Calculated properties

Calculations on Ni₂GeSi (Pmn2₁, #31) with r2SCAN yield an absorption cross section per particle volume (C_abs/V) for a small sphere immersed in water, 400 to 700 nm of 14 μm²/μm³ and an absorption cross section per particle volume (C_abs/V) for a small sphere immersed in water, 700 to 1350 nm of 6.4 μm²/μm³.